Calculated properties

r2SCAN meta-GGA gives CaCuZn (Pmma) an absorption cross section per unit volume of a small sphere in water from 400 to 700 nm of 27 μm²/μm³ and an absorption cross section per unit volume of a small sphere in water from 700 to 1350 nm of 5.8 μm²/μm³. r2SCAN meta-GGA predicts that Ag2Al4Au9 (P-3m1, trigonal) has an absorption cross section per unit volume of a small sphere in water from 400 to 700 nm of 24 μm²/μm³ and an absorption cross section per unit volume of a small sphere in water from 700 to 1350 nm of 2.1 μm²/μm³. r2SCAN meta-GGA gives ThCr2Si2-type Co2ScSi2 an absorption cross section per unit volume of a small sphere in water from 400 to 700 nm of 17 μm²/μm³ and an absorption cross section per unit volume of a small sphere in water from 700 to 1350 nm of 6.3 μm²/μm³. r2SCAN+rVV10 predicts that Bi3C2La7 (Cmmm, orthorhombic) has an absorption cross section per unit volume of a small sphere in water from 400 to 700 nm of 12 μm²/μm³ and an absorption cross section per unit volume of a small sphere in water from 700 to 1350 nm of 8.9 μm²/μm³. r2SCAN+rVV10 gives BaSrCu2 (P63mc) an absorption cross section per unit volume of a small sphere in water from 400 to 700 nm of 39 μm²/μm³ and an absorption cross section per unit volume of a small sphere in water from 700 to 1350 nm of 7.0 μm²/μm³. r2SCAN meta-GGA predicts that Ca6RhAg2 (P-62m) has an absorption cross section per unit volume of a small sphere in water from 400 to 700 nm of 39 μm²/μm³ and an absorption cross section per unit volume of a small sphere in water from 700 to 1350 nm of 5.8 μm²/μm³. r2SCAN meta-GGA gives Ag3AlCa2Sn4 (P-4m2, tetragonal) an absorption cross section per unit volume of a small sphere in water from 400 to 700 nm of 12 μm²/μm³ and an absorption cross section per unit volume of a small sphere in water from 700 to 1350 nm of 6.4 μm²/μm³. r2SCAN meta-GGA predicts that AuNb3Sn (P21/m, monoclinic) has an absorption cross section per unit volume of a small sphere in water from 400 to 700 nm of 11 μm²/μm³ and an absorption cross section per unit volume of a small sphere in water from 700 to 1350 nm of 3.7 μm²/μm³.